Simulation summary

crystal; case; functional; shortest Ru-Ir distance from the solute [Å]; shortest Ru-Al distance from the solute [Å]; Bader charge of the Ru solute [e]; Hirshfeld magnetic moment of the Ru solute [μB]; Voronoi volume of the Ru solute [Å³]
Ru→Al substitution (Ru in place of Al) at the Σ3 (111)[1-10] symmetric tilt GB in CsCl-structure IrAl; preferred segregation site, areal solute density 1/0.62 nm⁻²; r2SCAN meta-GGA; 2.74; 3.13; 0.27; 1.27; 17.1